Computed values

Within r²SCAN+rVV10, interstitial argon in wurtzite CdS is found to have a Bader charge of the Ar atom in charge state 0 of -0.09 e.